Computed values

We ran r²SCAN+rVV10 on the band of the O-H stretch of hydrogen-bonded OH bonded to Si (the highest in wavenumber of 3 such; one mode per cell) at the reacting site after the step O-H* + Si(nPr)(OMe)3 → O-Si(OMe)3* + C3H8 on α-cristobalite SiO$_2$(101) slab bearing 4.9 single silanols (≡Si-OH) per square nanometer of surface (1.6 nm² cell) (remark: the product may have lower forms) and found that its mean length of the stretching bonds is 0.972 Å, its Cartesian force constant between the bond's two atoms (along the bond) is 45.3 eV/Å² and its hydrogen-bond length from H to O is 2.15 Å.
When the band of the Si-O stretch of O bonded to two Al and Si (one mode per cell) at the reacting site before the step O-H* + O-SiMe2(NMe2)* → (O)2SiMe2* + HNMe2 (earlier: SiMe2(NMe2)2 binds at O-H and loses NMe2 as HNMe2) on hydroxylated alpha-Al$_2$O$_3$ (0001) carrying 15.3 × 10¹⁴ bridging OH/cm² (1.4 nm² cell) is calculated with rev-vdW-DF2, the mean length of the stretching bonds is 1.657 Å.
When the band of the symmetric Mo-O stretch of O bonded to three Mo (one mode per cell) at the reacting site after the step OH* → O* + H* (earlier: OH is adsorbed alone) on pristine Mo(110) slab (1.1 nm² cell) is calculated with r²SCAN+rVV10 (remark: the product may have lower forms), the mean length of the stretching bonds is 2.052 Å and the Cartesian force constant between the bond's two atoms (along the bond) is 7.9 eV/Å².
We ran r²SCAN+rVV10 on the band of the symmetric Hf-F stretch of F bonded to two Hf (mixed with the Hf-F stretch of F bonded to Hf and Mo; one mode per cell) at the reacting site after the step MoF6 → MoF5* + F* on clean monoclinic HfO$_2$(-111) surface (1.3 nm² cell) (remark: other bonds also changed, which the equation doesn't show; the product may have lower forms) and found that its mean length of the stretching bonds is 2.122 Å and its Cartesian force constant between the bond's two atoms (along the bond) is 5.2 eV/Å².
When the band of the symmetric N-H stretch of weakly hydrogen-bonded NH2 bonded to Si (4 modes per cell) at the reacting site before the step N-H* + HfCl4 → N-HfCl3* + HCl on β-Si$_3$N$_4$(0001) surface terminated with 6.0 NH$_2$ and 6.0 NH per nm² (1.5 nm² cell) is calculated with rev-vdW-DF2, the mean length of the stretching bonds is 1.021 Å.